Calculated properties

O on C's site in C in Fd-3m (in its lowest form at each charge) was studied in DD-r2SCAN (remark: the spin is unsure), where its relaxation volume ΔV_rel of the 0 charge state equals 4.2 Å^3, its minimum dE_f/dε over defect orientations for biaxial tensile strain in the (001) plane, charge state 0 equals -279 meV/%, its biaxial strain coefficient of the defect formation energy ((001) plane, tensile positive), highest value over all orientations, charge state 0 equals -103 meV/%, its minimum ∂E_form/∂ε over orientations, uniaxial tension along [110] with lateral relaxation, charge state 0 equals -158 meV/% and its strain derivative of the defect formation energy for uniaxial stress along [110] (tensile strain positive), charge state 0, maximum over defect orientations equals 57 meV/%.